First-principles data

- MoWAl2N4 (P3m1), 1 + 1 superlattice: DFT (LDA) average DOS within approximately ±0.4 eV of the Fermi level 0.571 states/eV per atom